{"compound": "Cs₂SiSb₂", "space_group": "Ibam", "method": "r2SCAN", "net moment [μB/atom]": 0.00}
{"compound": "KNa₂", "space_group": "Imma", "method": "r2SCAN", "net moment [μB/atom]": 0.00}